crystal & method & result \\
\hline
gas-phase reaction Nb(OEt)5 + NH3 → Nb(NH2)(OEt)4 + EtOH & PBE0-D3(BJ) & magnitude of the transition state's imaginary frequency 884 cm-1; N-H distance in the transition state (breaking bond) 1.339 Å; Nb-O distance in the transition state (breaking bond) 2.279 Å; O-H distance in the transition state (forming bond) 1.158 Å; Nb-N distance in the transition state (forming bond) 2.200 Å \\
gas-phase reaction MoHF4 → MoF3 + HF & PBE0-D3(BJ) & magnitude of the transition state's imaginary frequency 1066 cm-1; Mo-H distance in the transition state (breaking bond) 1.786 Å; Mo-F distance in the transition state (breaking bond) 2.102 Å; F-H distance in the transition state (forming bond) 1.183 Å \\
gas-phase reaction ZrCp(OiPr)3 → ZrCp(OH)(OiPr)2 + propene & PBE0-D3(BJ) & magnitude of the transition state's imaginary frequency 1833 cm-1; C-H distance in the transition state (breaking bond) 1.318 Å; O-C distance in the transition state (breaking bond) 2.009 Å; O-H distance in the transition state (forming bond) 1.332 Å \\
gas-phase reaction SbH2(NMe2) → SbH + HNMe2 & PBE0-D3(BJ) & magnitude of the transition state's imaginary frequency 1450 cm-1; Sb-H distance in the transition state (breaking bond) 1.804 Å; Sb-N distance in the transition state (breaking bond) 2.191 Å; N-H distance in the transition state (forming bond) 1.505 Å \\
gas-phase reaction InMe2(OiPr) + H2O → InMe(OH)(OiPr) + CH4 & PBE0-D3(BJ) & magnitude of the transition state's imaginary frequency 1375 cm-1; O-H distance in the transition state (breaking bond) 1.240 Å; In-C distance in the transition state (breaking bond) 2.416 Å; C-H distance in the transition state (forming bond) 1.419 Å; In-O distance in the transition state (forming bond) 2.183 Å \\
gas-phase reaction SnH3(vinyl) → SnH4 + C2H2 & PBE0-D3(BJ) & magnitude of the transition state's imaginary frequency 615 cm-1; C-H distance in the transition state (breaking bond) 1.287 Å; Sn-C distance in the transition state (breaking bond) 3.113 Å; Sn-H distance in the transition state (forming bond) 1.899 Å \\
gas-phase reaction Zr(NMe2)3(NEt2) → ZrH(NMe2)3 + EtN=CHMe & PBE0-D3(BJ) & magnitude of the transition state's imaginary frequency 208 cm-1; C-H distance in the transition state (breaking bond) 2.227 Å; Zr-N distance in the transition state (breaking bond) 2.403 Å; Zr-H distance in the transition state (forming bond) 1.951 Å \\
gas-phase reaction Hf(NEtMe)(OMe)3 → HfH(OMe)3 + MeN=CHMe & PBE0-D3(BJ) & magnitude of the transition state's imaginary frequency 201 cm-1; C-H distance in the transition state (breaking bond) 1.943 Å; Hf-N distance in the transition state (breaking bond) 2.389 Å; Hf-H distance in the transition state (forming bond) 1.931 Å \\